First-principles data

monoclinic polymorph of ZrO2 (space group P21/c), +1% biaxial strain relative to the polar phase's (111) plane, lowest-energy orientation for this phase by DFT-LDA (remark: not checked against measurements) → shortest edge of the pseudocubic cell 4.902 Å, middle edge of the pseudocubic cell 5.041 Å, longest edge of the pseudocubic cell 5.276 Å
Ta,N-codoped t-Hf0.5Zr0.5O2 (P42/nmc) with 3.12% Ta on the cation sublattice and 1.56% N on the anion sublattice, zero stress, one Zr16Hf15TaO63N special quasirandom structure (SQS) by HSE (remark: not checked against measurements) → shortest edge of the pseudocubic cell 5.066 Å, middle edge of the pseudocubic cell 5.067 Å, longest edge of the pseudocubic cell 5.202 Å
Sc-doped tetragonal (P42/nmc) Hf0.5Zr0.5O2 with Sc on 12.5% of cation sites and compensating vacancies on 3.12% of O sites, Hf14Zr14Sc4O62 SQS supercell, one configuration, matched to the polar phase's (111) plane at +2% biaxial strain, own lowest-energy orientation by GGA-PBEsol (remark: not checked against measurements; the tetragonal cell is distorted, and is tetragonal only on average) → shortest edge of the pseudocubic cell 5.091 Å, middle edge of the pseudocubic cell 5.107 Å, longest edge of the pseudocubic cell 5.163 Å
monoclinic Hf0.5Zr0.5O2 of space group P21/c doped with Y (12.5% of cation sites) and Ce (6.25% of cation sites), compensated by vacancies on 3.12% of O sites, zero stress, one Hf13Zr13Y4Ce2O62 special quasirandom structure (SQS) by GGA-PBEsol (remark: the monoclinic phase is strongly distorted) → shortest edge of the pseudocubic cell 5.194 Å, middle edge of the pseudocubic cell 5.200 Å, longest edge of the pseudocubic cell 5.351 Å
Al-doped tetragonal (P42/nmc) ZrO2 with Al on 6.25% of cation sites and compensating vacancies on 1.56% of O sites, Zr30Al2O63 SQS supercell, one configuration, matched to the polar phase's (001) plane at -1% biaxial strain, own lowest-energy orientation by r²SCAN+rVV10 (remark: not checked against measurements) → shortest edge of the pseudocubic cell 4.993 Å, middle edge of the pseudocubic cell 5.086 Å, longest edge of the pseudocubic cell 5.204 Å
t-phase HfO2 (space group P42/nmc) with 12.5 cation% Sn, zero stress, one Hf28Sn4O64 special quasirandom structure (SQS) by r²SCAN+rVV10 (remark: not checked against measurements; the tetragonal cell is distorted, and is tetragonal only on average) → shortest edge of the pseudocubic cell 5.057 Å, middle edge of the pseudocubic cell 5.063 Å, longest edge of the pseudocubic cell 5.226 Å
HfO2:La (12.5 cat%) in the monoclinic P21/c phase with compensating V_O on 3.12% of sites, Hf28La4O62 SQS supercell, one configuration, matched to the polar phase's (001) plane at -2% biaxial strain, own lowest-energy orientation by r²SCAN+rVV10 (remark: not checked against measurements) → shortest edge of the pseudocubic cell 4.992 Å, middle edge of the pseudocubic cell 5.163 Å, longest edge of the pseudocubic cell 5.424 Å
Sr-doped orthorhombic Pbcn HfO2 with 3.12% of cation sites doped and charge-compensating O vacancies on 1.56% of O sites, Hf31SrO63 SQS supercell, one configuration, matched to the polar phase's (001) plane at -2% biaxial strain, own lowest-energy orientation by r²SCAN (remark: not checked against measurements) → shortest edge of the pseudocubic cell 4.935 Å, middle edge of the pseudocubic cell 5.154 Å, longest edge of the pseudocubic cell 5.743 Å
(In, Ta):HfO2, antipolar orthorhombic Pbca, In/(all cations) = 12.5%, Ta/(all cations) = 12.5%, zero stress, one Hf24In4Ta4O64 special quasirandom structure (SQS) by GGA-PBEsol (remark: not checked against measurements) → shortest edge of the pseudocubic cell 4.987 Å, middle edge of the pseudocubic cell 5.048 Å, longest edge of the pseudocubic cell 5.213 Å
monoclinic HfO2 of space group P21/c doped with Gd (6.25% of cation sites) and Ce (3.12% of cation sites), compensated by vacancies on 1.56% of O sites, zero stress, one Hf29Gd2CeO63 special quasirandom structure (SQS) by GGA-PBEsol (remark: not checked against measurements) → shortest edge of the pseudocubic cell 5.130 Å, middle edge of the pseudocubic cell 5.203 Å, longest edge of the pseudocubic cell 5.290 Å
Ca-doped tetragonal (P42/nmc) Hf0.5Zr0.5O2 with Ca on 3.12% of cation sites and compensating vacancies on 1.56% of O sites, Zr16Hf15CaO63 SQS supercell, one configuration, matched to the polar phase's (111) plane at -2% biaxial strain, own lowest-energy orientation by DFT-LDA (remark: not checked against measurements; the tetragonal cell is distorted, and is tetragonal only on average) → shortest edge of the pseudocubic cell 5.039 Å, middle edge of the pseudocubic cell 5.053 Å, longest edge of the pseudocubic cell 5.068 Å
polar o-HfO2 with 6.25% of the cations replaced by Ce, Hf30Ce2O64 SQS supercell, one configuration, matched to the polar phase's (111) plane at -1% biaxial strain, own lowest-energy orientation by r²SCAN (remark: not checked against measurements) → shortest edge of the pseudocubic cell 5.044 Å, middle edge of the pseudocubic cell 5.078 Å, longest edge of the pseudocubic cell 5.240 Å
Hf0.5Zr0.5O2:Er (6.25 cat%) in the monoclinic P21/c phase with compensating V_O on 1.56% of sites, Hf15Zr15Er2O63 SQS supercell, one configuration, matched to the polar phase's (111) plane at +2% biaxial strain, own lowest-energy orientation by GGA-PBEsol (remark: not checked against measurements) → shortest edge of the pseudocubic cell 4.971 Å, middle edge of the pseudocubic cell 5.128 Å, longest edge of the pseudocubic cell 5.322 Å
Hf0.5Zr0.5O2:Dy (6.25 cat%) in the monoclinic P21/c phase with compensating V_O on 1.56% of sites, zero stress, one Hf15Zr15Dy2O63 special quasirandom structure (SQS) by r²SCAN+rVV10 (remark: not checked against measurements) → shortest edge of the pseudocubic cell 5.149 Å, middle edge of the pseudocubic cell 5.210 Å, longest edge of the pseudocubic cell 5.311 Å
silicon-doped HfO2, monoclinic P21/c polymorph, 9.38% cation-site doping, zero stress, one Hf29Si3O64 special quasirandom structure (SQS) by GGA-PBEsol (remark: not checked against measurements; the monoclinic phase is strongly distorted) → shortest edge of the pseudocubic cell 5.056 Å, middle edge of the pseudocubic cell 5.084 Å, longest edge of the pseudocubic cell 5.322 Å
polar orthorhombic (Pca21) Hf0.5Zr0.5O2 with Ge on 6.25% of the cation sites, clamped to the polar phase's (001) plane at -3% biaxial strain, in its own lowest orientation, one quasi-random Hf15Zr15Ge2O64 cell by GGA-PBEsol (remark: not checked against measurements) → shortest edge of the pseudocubic cell 4.864 Å, middle edge of the pseudocubic cell 5.109 Å, longest edge of the pseudocubic cell 5.313 Å
monoclinic ZrO2 (P21/c) alloyed with Sc and Nb at 12.5% and 12.5% of the metal sites, respectively, zero stress, one Zr24Sc4Nb4O64 special quasirandom structure (SQS) by HSE (remark: not checked against measurements) → shortest edge of the pseudocubic cell 5.117 Å, middle edge of the pseudocubic cell 5.165 Å, longest edge of the pseudocubic cell 5.302 Å
P42/nmc tetragonal HfO2 containing 9.38% yttrium and 9.38% phosphorus on the metal sites, zero stress, one Hf26Y3P3O64 special quasirandom structure (SQS) by r²SCAN+rVV10 (remark: not checked against measurements; the tetragonal cell is distorted, and is tetragonal only on average) → shortest edge of the pseudocubic cell 5.073 Å, middle edge of the pseudocubic cell 5.101 Å, longest edge of the pseudocubic cell 5.170 Å
antipolar orthorhombic (Pbca) ZrO2 where Sn occupies 6.25% of the cation sites and uncompensated vacancies occupy 3.12% of the O sites, zero stress, one Zr30Sn2O62 special quasirandom structure (SQS) by r²SCAN (remark: not checked against measurements) → shortest edge of the pseudocubic cell 5.027 Å, middle edge of the pseudocubic cell 5.124 Å, longest edge of the pseudocubic cell 5.278 Å
antipolar orthorhombic (Pbca) Hf0.5Zr0.5O2 with In on 12.5% of the cation sites and Ta on 12.5% of the cation sites, stress-free, one quasi-random Hf12Zr12In4Ta4O64 cell by GGA-PBEsol (remark: not checked against measurements) → shortest edge of the pseudocubic cell 4.999 Å, middle edge of the pseudocubic cell 5.058 Å, longest edge of the pseudocubic cell 5.224 Å
P42/nmc tetragonal HfO2 containing 6.25% gadolinium and 6.25% tantalum on the metal sites, zero stress, one Hf28Gd2Ta2O64 special quasirandom structure (SQS) by HSE (remark: not checked against measurements; the tetragonal cell is distorted, and is tetragonal only on average) → shortest edge of the pseudocubic cell 5.083 Å, middle edge of the pseudocubic cell 5.101 Å, longest edge of the pseudocubic cell 5.228 Å
tetragonal (P42/nmc) Hf0.5Zr0.5O2 with Ti on 6.25% of the cation sites, clamped to the polar phase's (111) plane at +2% biaxial strain, in its own lowest orientation, one quasi-random Hf15Zr15Ti2O64 cell by DFT-LDA (remark: not checked against measurements; the tetragonal cell is distorted, and is tetragonal only on average) → shortest edge of the pseudocubic cell 5.019 Å, middle edge of the pseudocubic cell 5.045 Å, longest edge of the pseudocubic cell 5.159 Å
P42/nmc tetragonal HfO2 containing 6.25% scandium and 6.25% tantalum on the metal sites, zero stress, one Hf28Sc2Ta2O64 special quasirandom structure (SQS) by GGA-PBEsol (remark: not checked against measurements) → shortest edge of the pseudocubic cell 5.042 Å, middle edge of the pseudocubic cell 5.045 Å, longest edge of the pseudocubic cell 5.167 Å
antipolar orthorhombic (Pbca) HfO2 with Ge on 25% of the cation sites, stress-free, one quasi-random Hf24Ge8O64 cell by DFT-LDA (remark: not checked against measurements) → shortest edge of the pseudocubic cell 4.947 Å, middle edge of the pseudocubic cell 4.986 Å, longest edge of the pseudocubic cell 5.062 Å
tetragonal (P42/nmc) HfO2 with Ba on 3.12% of the cation sites and compensating vacancies on 1.56% of the O sites, clamped to the polar phase's (001) plane at 0% biaxial strain, in its own lowest orientation, one quasi-random Hf31BaO63 cell by r²SCAN+rVV10 (remark: not checked against measurements; the tetragonal cell is distorted, and is tetragonal only on average) → shortest edge of the pseudocubic cell 5.019 Å, middle edge of the pseudocubic cell 5.102 Å, longest edge of the pseudocubic cell 5.253 Å
monoclinic (P21/c) ZrO2 with In on 6.25% of the cation sites and Ta on 6.25% of the cation sites, stress-free, one quasi-random Zr28In2Ta2O64 cell by GGA-PBEsol (remark: not checked against measurements) → shortest edge of the pseudocubic cell 5.122 Å, middle edge of the pseudocubic cell 5.205 Å, longest edge of the pseudocubic cell 5.292 Å
Ca:HfO2 in the antipolar Pbca phase, 3.12 cation% Ca, with compensating V_O on 1.56% of O sites, Hf31CaO63 SQS supercell, one configuration, matched to the polar phase's (111) plane at +3% biaxial strain, own lowest-energy orientation by DFT-LDA (remark: not checked against measurements) → shortest edge of the pseudocubic cell 5.037 Å, middle edge of the pseudocubic cell 5.072 Å, longest edge of the pseudocubic cell 5.250 Å
monoclinic polymorph of Hf0.5Zr0.5O2 (space group P21/c), Hf16Zr16O64 SQS supercell, one configuration, matched to the polar phase's (011) plane at +2% biaxial strain, own lowest-energy orientation by r²SCAN (remark: not checked against measurements) → shortest edge of the pseudocubic cell 4.923 Å, middle edge of the pseudocubic cell 5.053 Å, longest edge of the pseudocubic cell 5.372 Å
HfO2:Gd (6.25 cat%) in the monoclinic P21/c phase with compensating V_O on 1.56% of sites, Hf30Gd2O63 SQS supercell, one configuration, matched to the polar phase's (001) plane at -3% biaxial strain, own lowest-energy orientation by r²SCAN+rVV10 (remark: not checked against measurements) → shortest edge of the pseudocubic cell 4.885 Å, middle edge of the pseudocubic cell 5.093 Å, longest edge of the pseudocubic cell 5.420 Å
HfO2:Al (6.25 cat%) in the monoclinic P21/c phase with compensating V_O on 1.56% of sites, Hf30Al2O63 SQS supercell, one configuration, matched to the polar phase's (111) plane at +3% biaxial strain, own lowest-energy orientation by DFT-LDA (remark: not checked against measurements) → shortest edge of the pseudocubic cell 4.906 Å, middle edge of the pseudocubic cell 5.067 Å, longest edge of the pseudocubic cell 5.243 Å
Nd-doped tetragonal (P42/nmc) HfO2 with Nd on 18.8% of cation sites and compensating vacancies on 4.69% of O sites, zero stress, one Hf26Nd6O61 special quasirandom structure (SQS) by r²SCAN (remark: not checked against measurements; the tetragonal cell is distorted, and is tetragonal only on average; nearer to cubic than to tetragonal) → shortest edge of the pseudocubic cell 5.162 Å, middle edge of the pseudocubic cell 5.173 Å, longest edge of the pseudocubic cell 5.197 Å
P42/nmc tetragonal Hf0.5Zr0.5O2 containing 3.12% yttrium and 3.12% tantalum on the metal sites, zero stress, one Hf15Zr15YTaO64 special quasirandom structure (SQS) by r²SCAN (remark: not checked against measurements) → shortest edge of the pseudocubic cell 5.080 Å, middle edge of the pseudocubic cell 5.083 Å, longest edge of the pseudocubic cell 5.225 Å